Calculated properties

With r2SCAN with spin-orbit coupling, we obtain for hexagonal Bi2Ge2Te5 in P-3m1 a band gap calculated with r2SCAN including spin-orbit coupling of 0.00 eV.
Calculations on PtSbS in P2₁3 with r2SCAN with spin-orbit coupling yield a band gap calculated with r2SCAN including spin-orbit coupling of 0.00 eV.
Calculations on YPtBi in F-43m with r2SCAN with spin-orbit coupling yield a band gap calculated with r2SCAN including spin-orbit coupling of 0.00 eV.